Computed values

rhombohedral WSSe (#160), 2D sheet, 3-layer slab / PBE+D3(BJ) (remark: doubtful) / CBM depth below vacuum: 3.27 eV
orthorhombic AlIn5Sb6 (#25), neutral antimony-site vacancy (site 2 of 4), calculated in a cell of 24 atoms / r²SCAN+rVV10 (remark: doubtful) / total spin magnetic moment of the cell: 0.444 μB / highest spin magnetic moment among all atomic sites: 0.056 μB
monoclinic SnZrS4 (#10), 2D sheet, 4-layer slab / PBE+D3(BJ) / ionization potential: 6.46 eV
InGa4As5 (R3m) / PBEsol / unit-cell parameter a: 4.063 angstrom / unit-cell parameter c: 49.85 angstrom
cubic BST50 (#225) / PBEsol / CBM effective mass: 0.55 m_e
monoclinic Ga2AlLi3S6 (#5) / PBE+D3 (remark: doubtful: it includes the strain energy of another functional's geometry) / ΔE_f: -1.01 eV per atom
rhombohedral AlGa4P5 (#160) / LDA / orientationally averaged effective hole mass (harmonic average): 0.231 m_e / G_Hill: 53.89 GPa / Young's modulus (Voigt–Reuss–Hill average): 134.8 GPa / elastic stiffness c11: 171.4 GPa / elastic stiffness c12: 54.46 GPa
Ge3Si3N8 (C2), neutral N vacancy (site 3 of 4), 28-atom cell / PBE / highest spin magnetic moment among all atomic sites: 0.622 μB